We ran HSE06 ΔSCF on r²SCAN+rVV10 geometries on a surface O atom (bonded to Si, and to Hf of the adsorbate; 0.3 Å below the adsorbate-free surface's top heavy atom) beside the adsorbed product of the step O-Hf(C5H5)(NMe2)2* + HCOOH → O-Hf(C5H5)(NMe2)(O2CH)* + HNMe2 (earlier: HfCp(NMe2)3 binds at O-H and loses NMe2 as HNMe2) on α-cristobalite SiO2(101) with 4.9 single silanols per nm² (coverage 0.61 per nm²) (remark: its lab check passed, but had no case like this; the product may have lower forms) and found that its O 1s XPS binding energy referred to the vacuum level of the surface before adsorption and calibrated to a single measured peak is 536.35 eV and its ΔEB(O 1s) relative to the substrate line is -1.60 eV.